Computed values

When the gas-phase reaction PtF6 → PtF5 + F is calculated with r2SCAN-D4//PBE0-D3(BJ) (remark: not checked against measurements; spin-orbit coupling is treated only roughly), the 298 K enthalpy of reaction is 271.7 kJ/mol. We ran DFT-r2SCAN on a Ga atom (bonded to 4 O; 3.91 Å from the defect) (the higher in coupling of 2 such) at an O vacancy (charge 0; the missing O was bonded to 2 Ga and 1 Zn; nearest metals Ga at 1.6 Å, Ga at 1.6 Å, Zn at 2.0 Å, Zn at 3.8 Å and In at 3.8 Å) in amorphous InGaZnO$_4$ (remark: such values missed their lab check; a learned potential made the glass) and found that its C_Q (e²qQ/h) of ⁷¹Ga is 11.5 MHz and its η (EFG) is 0.32. We ran PBE0-D3(BJ)//ωB97X-D3(BJ) on the gas-phase ion-pair formation e⁻ + GeO(OH)2 → GeO(OH)⁺ + OH⁻ + e⁻ (remark: not checked against measurements) and found that its thermochemical threshold at 0 K is 11.57 eV. We ran DFT-HSE06 on a Si vacancy defect near the (001) Si/Si$_3$N$_4$ interface (5.5 Å into the Si from interface 2, Si coordination 4) (remark: one site in one model; this method missed its lab check) and found that its unrelaxed charge transition level (0 → -1, initial-state geometry) with respect to the valence band top of Si is 1.26 eV, its ionic relaxation energy in charge state -1 after a vertical transition from charge state 0 is 0.19 eV, its unrelaxed charge transition level (-1 → 0, initial-state geometry) with respect to the valence band top of Si is 0.84 eV, its ionic relaxation energy in charge state 0 after a vertical transition from charge state -1 is 0.23 eV and its mass-weighted displacement ΔQ between charge states 0 and -1 is 2.5 amu^½ Å. We ran transition-state theory on r2SCAN+rVV10 (no better than guessing on published processes) on the initial uptake of HfCl4 after the inhibitor butylamine (100 Pa; a full layer wherever it stays) on clean Ru(0001) vs. amorphous HfO$_2$ with 6.7 OH/nm² (precursor partial pressure 10 Pa) (remark: this method missed its lab check on sticking probabilities; first steps on ideal surfaces, not a film's selectivity; one patch of a glass that a learned potential made; this approach missed its lab check on selectivity; uptake on Ru(0001) may be too high) and found that its log10 of the uptake selectivity for Ru(0001) over HfO$_2$ (ratio of rates) at 150 °C is 0.0. We ran DFT-PBEsol on a single Co adatom on the Mo(110) surface alloy with 25 at.% Si in the outermost layer (remark: not checked against measurements; functionals disagree on its spin; the added element's arrangement is assumed) and found that its lowest hopping diffusion barrier is 0.787 eV and its E$_a$ for exchange with a surface atom is 0.647 eV. When an F atom (bonded to 3 Co of the surface; one of 2 alike) of reacted SF6 (split into F4S (on Co) and 2 × F (on Co)) on bare Co(0001) slab (adsorbate coverage of 1.19 per nm²) is calculated with r2SCAN+rVV10 (remark: other products may be lower), the shortest F–Co bond length to the surface is 2.05 Å, the longest F–Co bond length to the surface is 2.06 Å and the height above the topmost non-hydrogen atom of the adsorbate-free surface is 1.5 Å. We ran r2SCAN-D4//ωB97X-D3(BJ) on gaseous PtO (name: platinum monoxide) (remark: not checked against measurements; includes a large, rough spin-orbit shift) and found that its EA_vert is 2.06 eV, its adiabatic EA is 2.08 eV and its negative-ion vertical detachment energy is 2.15 eV. When a C atom (in C12H33HfN4; bonded to 3 H and C; 1.1 Å above the adsorbate-free surface's top heavy atom) of reacted Hf(NEtMe)4 (turned into C12H33HfN4 (with H from the slab, on O)) on amorphous Al$_2$O$_3$ bearing 7.2 OH groups per square nanometer (adsorbate coverage of 0.45 per nm²) is calculated with HSE06 ΔSCF on r2SCAN+rVV10 geometries (remark: its lab check passed, but had no case like this; one small patch, and a learned potential made the glass; the surface is metastable, as it has a lower form; other products may be lower), the binding energy E$_b$ of the carbon 1s level with respect to the vacuum level of the surface without adsorbates (calibrated to one measured line) is 290.48 eV. We ran DFT (LDA) on rutile TiO2 with 1 Hf for Ti in 8 formula units ((110) film at 0% biaxial strain, space group C2/m, the ideal rutile cell's axes a ≤ b, single domain at 0 K and fixed strain) (remark: the same calculation in r2SCAN+rVV10 missed its lab check; for one orientation of the dopants; undoped rutile TiO2 comes out much too soft) and found that its isotropic average of the static dielectric tensor is 186, its static dielectric constant ε$_s$ normal to the film plane is 139, its ε$_a$(0) is 168, its static relative permittivity along the b axis is 168 and its zero-frequency relative permittivity for E ∥ c is 223. When the ligand transfer O* + SiF4 → O-SiF3* + F*, which hands F to a top Hf atom (originally bonded to 5 O) on bare amorphous HfO2 (1.19 nm² cell) is calculated with rev-vdW-DF2//r2SCAN+rVV10 (remark: not checked against measurements; one patch of a glass that a learned potential made), the reaction energy from the separated reactants to the product is -2.21 eV and the best-site reaction energy, ΔE$_r$, with the separated reactants as the zero of energy is -2.56 eV. We ran rev-vdW-DF2 on BH$_3$_ads on ruthenium (0001) (remark: this method missed its lab check) and found that its E$_{ad}$ (negative = bound) is -3.00 eV. When a N interstitial ($\mathrm{N_{i}}$) in B1 MgO (in the most stable geometry along its diffusion pathway) is calculated with DFT-r2SCAN (remark: not checked against measurements), the defect relaxation volume in charge state +1 at E$_F$ = E$_{VBM}$ is 15.0 Å3 and the Ω$_{rel}$ for q = +1 with E$_F$ at the conduction-band minimum is 24.9 Å3. When the gas-phase dissociative electron attachment e⁻ + BCl(NEt2) → BCl + NEt2⁻ is calculated with r2SCAN-D4//ωB97X-D3(BJ) (remark: not checked against measurements), the thermochemical threshold at 0 K is 3.21 eV. When a Ga atom (neighbours O at 1.85, 1.87, 1.88 and 1.89 Å; nearest metal Ga at 2.89 Å; 3.44 Å from the defect) at an O vacancy (charge +1; the missing O was bonded to 3 Ga; nearest metals Ga at 1.8 Å, Ga at 1.9 Å, Ga at 2.5 Å, Zn at 3.1 Å and Ga at 3.4 Å) in a-GaZnO (Ga:Zn = 5:1) is calculated with DFT-r2SCAN (remark: not checked against measurements; a learned potential made the glass; this method's Ga and In couplings were 30 to 70% too small in two measured radicals; the isotropic part lacks core polarization; this form is never the stable one in HSE06), the isotropic component of the ⁶⁹Ga hyperfine coupling tensor is 101 MHz, the smallest-magnitude principal value of the ⁶⁹Ga hyperfine tensor is 98.0 MHz, the ⁶⁹Ga hyperfine coupling A$_{yy}$ (intermediate-magnitude principal value) is 100 MHz and the principal value of A(⁶⁹Ga) with the largest magnitude is 106 MHz. We ran HSE06 (relaxed in HSE06) on V_O containing one H in amorphous In_4Ga_1Zn_1O_x (averaged across sites) (remark: a learned potential made the glass; not checked against measurements; in r2SCAN it would probably ionise first at some sites) and found that its lowest single-hop barrier from metal-bound H to hydroxyl, charge state +1 is 1.22 eV and its lowest saddle-point energy relative to the initial site for one H hop between metals, q = +1 is 1.58 eV. We ran HSE06-D3(BJ)//r2SCAN+rVV10 on the etch step (*Si)2(*SiF)Si• + PF5(g) → (*Si)2(*SiF)SiF + PF4(g) (the dangling bond taking F from PF5) on F-terminated Si(100)-(2×1), one F per dimer atom (1.18 nm² supercell) (remark: this method missed its lab check on barriers; includes a rearrangement after desorption; its electronic state is in doubt; semilocal DFT tends to lower or remove radicals' barriers; the path was followed in a higher electronic state) and found that its overall energy barrier, desorption included (largest energy rise from any state to any later state) is 0.78 eV. When a near-interface O vacancy with incorporated NH in model 2 of the a-SiO$_2$/a-InGaZnO$_4$ stack (within non-crystalline SiO$_2$, 5.7 Å from interface no. 1) is calculated with DFT-HSE06 (remark: one site in one model), the total spin magnetic moment (q = 0) is 0.00 μB. We ran r2SCAN+rVV10 on the reaction Si2H5* → SiH* + SiH4(g) (elimination from an adsorbed fragment; the group's SiH3 leaves with one of its own H atoms) at the two atoms of one dimer (Ge-Si2H5 and Ge-H) on otherwise H-passivated Ge(001)-2×1 surface (2.56 nm² supercell) and found that its ZPE correction to the activation barrier, measured from the start of the path is -0.05 eV and its change in the reaction energy on including ZPE, with the products fully separated is -0.07 eV. We ran r2SCAN-D4/SMD//B3LYP-D4 on the aqueous cleavage of the Si-Ge bond of Si(GeH3)(OH)2-GeH3 (a cluster model of SiGe) by HF2⁻ (3 further explicit waters, etchant at 1 mol/L, associative path) (remark: this method missed its lab check) and found that its relative Gibbs energy of the post-reaction complex (25 °C, separated reactants as zero) is -95.6 kJ/mol. When tmm adsorbed on Ru/Si-terminated CsCl-type RuSi(110) (tmm: trimethylenemethane) is calculated with rev-vdW-DF2 (remark: this method missed its lab check), the formation energy relative to CH$_4$(g) and H$_2$(g) is 3.47 eV. When Ag diffusion by exchange with a vacancy in WSi$_2$ (space group I4/mmm, no. 139) (on the W sublattice, in a pair with one W vacancy) is calculated with optB86b-vdW on r2SCAN geometries (remark: the same calculation in r2SCAN missed its lab check; may not be converged with the cell's size; an upper bound), the Q at fixed vacancy concentration is 6.27 eV. When the reaction Mo(NMe2)4 → Mo(NMe2)3* + NMe2* (Mo(NMe2)4 = tetrakis(dimethylamido)molybdenum) on bare Cu(111) (0.88 nm² cell) is calculated with r2SCAN+rVV10 (remark: not checked against measurements), the adsorbed-product state energy with respect to the isolated reactants (with annealing of the surface) is -1.93 eV. We ran r2SCAN+rVV10 on SiMe3(OMe) adsorbed on bare NiAl(110) (adsorbed as the whole molecule, 1.08 per square nanometre) and found that its shortest O_ads–Al_surf bond distance is 2.08 Å, its largest change in Si–O bond distance upon adsorption is 0.074 Å, its largest change in C–O bond distance upon adsorption is 0.040 Å and its largest change in Si–C bond distance upon adsorption is -0.021 Å. We ran r2SCAN+rVV10 on polar orthorhombic (Pca21) ZrO$_2$ with Ba on 3.12% of the cation sites and compensating vacancies on 1.56% of the O sites ((111) film, ε$_{xx}$ = ε$_{yy}$ = 0%, single SQS cell (Zr$_{31}$BaO$_{63}$)) (remark: not checked against measurements) and found that its calculated E$_g$ (counting any defect levels) is 4.2 eV. When polar orthorhombic (Pca21) Hf$_{0.5}$Zr$_{0.5}$O$_2$ with Cr on 18.8% of the cation sites and compensating vacancies on 4.69% of the O sites (zero stress, single Hf$_{13}$Zr$_{13}$Cr$_6$O$_{61}$ SQS, single domain, axis 1 ∥ long axis, axis 3 ∥ P (fluorite reference)) is calculated with DFT-HSE06 (remark: not checked against measurements), the d33,f (clamped film, along c) is -8.24 pm/V. When an N vacancy in the near-interface region of a SiO$_2$/Si$_3$N$_4$ heterostructure (layer: amorphous Si$_3$N$_4$, distance from interface 2: 2.4 Å, bonded atoms: 3 Si) is calculated with HISS (remark: one site in one model; the same calculation in HSE06 missed its lab check), the effective electron correlation energy, U_eff, of the defect in charge state 0 is 0.34 eV. When a free-standing (111) slab of monoclinic (P21/c) Hf$_{0.5}$Zr$_{0.5}$O$_2$ with 5 cation layers (alternating Hf and Zr planes, 1×2 supercell, clean surfaces) is calculated with one-shot HSE06 on r2SCAN+rVV10 orbitals and geometries (remark: not checked against measurements), the surface energy (mean of both faces) is 1.3 J/m2 and the relative energy ΔE referenced to monoclinic P21/c bulk is 395.5 meV per cation. When gaseous W(C6H6)(CO)2 (name: (benzene)dicarbonyltungsten) is calculated with ωB97M-V//ωB97X-D3(BJ), the W 5d contribution to the orbital from which the electron is removed in vertical ionisation is 69 %, the C 2p contribution to the orbital from which the electron is removed in vertical ionisation is 15 %, the O 2p contribution to the orbital from which the electron is removed in vertical ionisation is 11 % and the RMS radius of the orbital vacated by vertical ionization is 1.8 Å. We ran r2SCAN-D4/SMD//B3LYP-D4 with 12 explicit outer waters on the aqueous equilibrium [SiO2(OH)2]²⁻ + C2H6O2 ⇌ [SiO2(C2H5O2)(OH)]²⁻ + H2O (ligand, in any protonation state: ethylene glycol) (remark: not checked against measurements, and ωB97M-V/SMD's mean absolute error on binding constants is 1.8 log units) and found that its logarithm of the equilibrium constant (log_10 K) at 25 °C is 0.4. We ran PBEsol + Boltzmann transport with a constant mean free path on NbPSe (space group Immm, no. 71) (r2SCAN-relaxed structure, a < b < c) (remark: not checked against measurements) and found that its transverse orbital magnetoresistance ratio averaged over three axes for field times mean free path of 100 T nm is 1.2 %, its transverse orbital magnetoresistance ratio averaged over three axes for field times mean free path of 1000 T nm is 44 %, its orbital magnetoresistance with field parallel to current (average of three axes, B times mean free path = 100 T nm) is 0.29 % and its orbital magnetoresistance with field parallel to current (average of three axes, B times mean free path = 1000 T nm) is 7.9 %. When the reaction Si-O + HF → Si-F + H-O of one molecule with one Si-O bond in low-k organosilicate glass (SiCOH) with a 2:3 CH3:Si ratio (Si$_{27}$C$_{18}$O$_{45}$H$_{54}$ supercell) (attack at the Si of one SiO3C1 unit, 1.64 Å bond picked for low saddle-point energy, leaving O shared by 2 Si with a bridging angle of 127°) is calculated with PBE0-D3(BJ) on r2SCAN+rVV10 geometries (remark: not checked against measurements; the glass is a bond-switching model), the pre-reactive complex energy relative to the separated reactants (free molecule and empty glass) is -0.38 eV.